C4HBr2NO2 (P21/c) by r2SCAN+rVV10 => mean atoms-in-molecules (AIM) basin volume for C 7.5 Å^3, mean atoms-in-molecules (AIM) basin volume for H 2.5 Å^3, mean atoms-in-molecules (AIM) basin volume for O 17.6 Å^3, mean atoms-in-molecules (AIM) basin volume for N 14.2 Å^3, mean atoms-in-molecules (AIM) basin volume for Br 33.8 Å^3
SrNiRhAl5 (Imm2) by r²SCAN => mean atoms-in-molecules (AIM) basin volume for Sr 18.9 Å^3, mean atoms-in-molecules (AIM) basin volume for Ni 30.1 Å^3, mean atoms-in-molecules (AIM) basin volume for Rh 36.1 Å^3, mean atoms-in-molecules (AIM) basin volume for Al 11.9 Å^3